DFT results

We ran DFT (r2SCAN) on F at an interstitial site in ordered inverse spinel Zn2SnO4 in #91 and found that its d_min(F–Zn), q = -1 is 1.92 Å.